Calculated properties

crystal & symmetry & system & method & remark & result & observed \\
\hline
Ge3Se4 & C2/m & - & r2SCAN+rVV10 & - & density 5.59 g/cm³; energy above competing phases 107 meV/atom; cohesive energy 3.44 eV/atom; states at Fermi level 0.32 per eV per atom & - \\
Sr5Sn2P6 & Pbam & - & r²SCAN & - & volume 27 Å³/atom & - \\
(100) orthorhombic LaScO3 surface & - & atoms: as cut, against: GaAs & HSE06, as a correction to r2SCAN & - & ionisation energy by HSE06 8.19 eV; electron affinity by HSE06 2.32 eV & - \\
BaSi2-type SrGe2 & - & - & G0W0 with spin-orbit coupling & - & theoretical band gap 0.9 eV & - \\
NaInSi2O6 clinopyroxene & - & - & G0W0 with the Bethe-Salpeter equation (from r2SCAN) & estimated for the indirect exciton, with the direct one at 6.46 eV & theoretical optical gap by G0W0 and the Bethe-Salpeter equation 6.32 eV & - \\
MoMn3B4 & Pm & - & r²SCAN & - & largest atomic moment 2.60 μB; magnetisation 1.17 T; size of the spin polarisation at Fermi level 11 %; lead of parallel spins over the best other order 79 meV per magnetic atom & - \\
RbIr2Sb2 & I4/mmm & hydrogen in an interstitial position & r2SCAN+rVV10 & - & binding energy of one added H atom -0.53 eV; volume that one added H atom takes up 2.2 Å³; change of the cell's net moment with one H atom added 0.00 μB & - \\
(118) TlBaAg2Te4 surface & I4mm & - & r²SCAN & - & surface energy 0.3 J/m2 & - \\
(30-31) WC-type VN surface & - & - & GGA-PBEsol & - & surface energy 3.4 J/m2 & - \\
Ti16GaSi31 & C2 & - & GGA-PBEsol & - & formation energy -0.7 eV/atom & - \\
Ga4BiAs3 & P-43m & - & HSE06+D3 & - & volume 24 Å³/atom & - \\
MgHgSeS & R3m & - & r2SCAN+rVV10 & - & shear modulus 15 GPa; Young's modulus 42 GPa & - \\
Ti2VMo2 & I4/mmm & (001) surface, slab: large & the study of adsorption in BEEF-vdW (on RPBE's structures) & - & spread of the adsorption energy of H over BEEF-vdW's ensemble 0.06 eV & - \\
Ag2HgGeTe2S2 & C2 & - & r²SCAN & - & density 6.10 g/cm³; energy above competing phases 54 meV/atom; cohesive energy 2.75 eV/atom & - \\
Co3In2O8 & C2/m & (101) surface & r²SCAN & - & work function 5.4 eV & - \\
(103) LaIr2In7 surface & I4/mmm & - & r²SCAN & - & surface energy 0.9 J/m2 & - \\
ZrTi12Sn3O32 & C2 & - & r2SCANh & - & theoretical band gap with spin-orbit coupling 3.84 eV; density 5.02 g/cm³; energy above competing phases 25 meV/atom & - \\
Na2TeO4 & Pbcn & - & the study of doping limits (r2SCAN+rVV10, against HSE06's band edges) & - & n-type doping limit below the conduction-band bottom 0.40 eV & - \\
BaSn(PO4)2 & C2/m & - & r²SCAN & - & formation energy -2.6 eV/atom & - \\
Li3Ni4SbO8 & C2/m & - & r2SCAN+rVV10 & - & largest atomic moment 1.63 μB; magnetisation 0.32 T; lead of parallel spins over the best other order -79 meV per magnetic atom & - \\
CsDyZnTe3 & Cmcm & - & r²SCAN & - & density 5.60 g/cm³; energy above competing phases -23 meV/atom & density = 5.803 g/cm³ (orthorhombic, 153 K, calculated from X-ray cell) \\
Ni2FeSe4 & C2/m & - & r²SCAN & - & formation energy -0.3 eV/atom & - \\
Ba3Mg2Bi4 & C2/m & - & r2SCAN+rVV10 & - & formation energy -0.9 eV/atom & - \\
Y4ThN5 & I4/m & - & r²SCAN & 100% if the elements aren't told apart & share of the equilibrium shape on its main form of face 67 % & - \\
Cu2PdTe6 & P21/c & neutral tellurium vacancy defect, Te-rich & r2SCAN+rVV10 & - & formation energy 0.9 eV & - \\
Bi12In3WO28 & P1 & (11-1) surface & r²SCAN & may be polar & surface energy 0.6 J/m2 & - \\
hawleyite (CdS) & - & carbon in an interstitial position & r²SCAN & - & binding energy of one added C atom -5.05 eV; volume that one added C atom takes up 15.9 Å³; change of the cell's net moment with one C atom added 2 μB & - \\
Ta5Ru & C2/m & (20-1) surface & r²SCAN & - & surface energy 2.7 J/m2 & - \\
elpasolite Cs2NaYF6 & Fm-3m & - & HSE06 & - & theoretical least direct gap 9.30 eV & - \\
Cu2GeSe2S & Cc & - & r²SCAN & - & formation energy -0.3 eV/atom & - \\
Ag2CdSiSe4 & I-42m & - & HSE06+D3 & - & theoretical band gap 1.5 eV & - \\
stannite Cu2CdSiTe4 & I-42m & - & r²SCAN & - & density 5.77 g/cm³; energy above competing phases 10 meV/atom; cohesive energy 3.06 eV/atom & density = 5.8811 g/cm³ (tetragonal, calculated from X-ray cell) \\